Calculated properties

Crystal; Case; Theory; Remark; Result
initially bare InP(110), after adsorbing 1.4 N per nm²; reaction NH3(g) → N(surface) + 3/2 H2(g), 1.47 nm² cell; RPBE//r2SCAN+rVV10; "r2SCAN+rVV10 missed its lab check on metals; a rebuilt layer, which a real surface needn't reach; this coverage is unstable against its neighbours, or a lower structure was missed"; mean reaction energy (from zero up to this coverage) 1.78 eV
Si(100)-(2×1), with one Cl on each dimer atom; "C atom (in C13H17HfO; bonded to 3 H and C; one of 2 alike) of reacted Hf(MeCp)2Me(OMe) (split into C13H17ClHfO (with Cl from the slab, with no bond to the surface) and CH3 (on Si)), coverage 0.42 per nm²"; PBEsol ΔSCF on r2SCAN+rVV10 geometries; "not checked against measurements; other products may be lower"; core-level C 1s binding-energy shift (relative to C bonded to 3 H and C in gaseous Hf(MeCp)2Me(OMe)) -0.61 eV
pyridine on clean Ag(111); coverage 0.87 per nm², intact; rev-vdW-DF2; the same calculation in r2SCAN+rVV10 missed its lab check; adsorption energy (negative if bound) -0.61 eV
initially bare Nb(110), after adsorbing 3.3 I per nm²; 0.92 nm² cell; r2SCAN+rVV10; -; "mean Bader charge (added I bonded to 3 Nb) -0.60 e; mean I-Nb bond length (added I bonded to 3 Nb) 2.955 Å"
bare Ni(111); ordered monolayer of the sulfonic acid C12H26O3S (R-SO3H → RSO3* + ½ H2, R = dodecyl), 3.85 molecules per nm², 1 per cell; rev-vdW-DF2; "this kind of calculation missed its lab check; such changes were mostly too negative"; change in work function on coating -0.39 eV
amorphous SiO2 surface with 4.1 fluorine atoms per square nanometer; "etch step (*O)SiF3 + FNO(g) → *ONO + SiF4(g) (FNO breaking the last Si-O back bond; once the site has reacted with 2 HF), at the Si that starts bonded to F at 1.56, F at 1.57, F at 1.57 and O at 1.60 Å, whose 1.60 Å bond breaks, 1.45 nm² cell"; HSE06-D3(BJ)//r2SCAN+rVV10 with a ωB97M-V cluster correction; "r2SCAN+rVV10 missed its lab check on barriers; a lower path may exist; one patch of a glass that a learned potential made; one site of one small amorphous model; the surface is metastable, as it has a lower form"; "activation barrier (from the adsorbed state) 0.67 eV; transition-state energy (relative to the separated reactants) 0.33 eV; reverse barrier (from the adsorbed products) 0.13 eV"
gaseous OsO2; name: osmium dioxide; binary-encounter-Bethe (BEB) theory on G0W0 levels//ωB97X-D3(BJ); not checked against measurements; "peak total electron-impact ionization cross section 8.32 Å²; electron energy at the peak of the ionization cross section 86 eV"
insertion WCl5(g) + GeH2(g) → W(GeH2Cl)Cl4(g); -; r2SCAN-D4//ωB97X-D3(BJ); "the same calculation in ωB97M-V missed its lab check on transition metals' reaction enthalpies; strong spin-orbit coupling is left out; the bond is only partly broken in the product"; reaction enthalpy at 298 K -188.9 kJ/mol
amorphous indium gallium zinc oxide with an atomic ratio of In:Ga:Zn = 1:3:6; "Ga atom (bonded to 4 O; to 5 O without the defect; 2.22 Å from the defect) at an O vacancy (charge 0; the missing O was bonded to 1 Ga and 3 Zn; nearest metals Zn at 1.5 Å, Ga at 2.2 Å, Zn at 2.4 Å, Zn at 2.6 Å and Ga at 3.1 Å)"; HSE06 on r2SCAN geometries; "such values missed their lab check; a learned potential made the glass; it may ionize in a larger cell"; quadrupole coupling C_Q of ⁷¹Ga 17.9 MHz
elementary step AlH(CH3)2Cl(ads) + Cu(ads) → AlH(CH3)Cl(ads) + Cu(CH3)(ads) on θ-CuAl2(101) (Al/Cu termination); -; harmonic transition-state theory on r2SCAN+rVV10//rev-vdW-DF2; "the same calculation in rev-vdW-DF2 missed its lab check on barriers; a bond is so stretched that an adsorbate may be little more than its pieces; the saddle is only one stage's, and another may be higher; the barrier may be far too high, as the path may not begin at the reactant's lowest pose; DFT didn't follow the whole path"; "log10 of the forward rate constant in s⁻¹ (200 °C, per site at unit coverages) 0.1; log10 of the forward rate constant in s⁻¹ (300 °C, per site at unit coverages) 2.2; log10 of the forward rate constant in s⁻¹ (400 °C, per site at unit coverages) 3.7"
aqueous acid attack by H3O⁺ on cluster-modeled SiO2 (SiF3-OSiH3) with hydrolytic Si-O bond rupture; 2 further explicit waters, etchant at 1 mol/L, associative path; r2SCAN-D4/SMD//B3LYP-D4; "this method missed its lab check; probably too high, as the hydronium must stay beside the bond"; "Gibbs energy of the reactant complex relative to the separated reactants (25 °C) 28.4 kJ/mol; Gibbs energy of the first intermediate relative to the separated reactants (adduct, 25 °C) 56.0 kJ/mol; Gibbs energy of the second transition state relative to the separated reactants (2 H transfers, 25 °C) 60.0 kJ/mol; Gibbs energy of the second intermediate relative to the separated reactants (adduct, 25 °C) 62.4 kJ/mol; Gibbs energy of the product complex relative to the separated reactants (25 °C) 45.8 kJ/mol"
amorphous In-Zn oxide (In:Zn = 1:3); "O atom (bonded to 1 In and 3 Zn; 3.37 Å from the defect) at an O vacancy holding one H (charge +1; as H on metal; the missing O was bonded to 1 In and 3 Zn; nearest metals Zn at 1.8 Å, In at 2.1 Å, Zn at 2.5 Å, Zn at 2.6 Å and Zn at 2.9 Å)"; LAK on r2SCAN geometries; "such values missed their lab check; a learned potential made the glass"; quadrupole coupling C_Q of ¹⁷O 4.04 MHz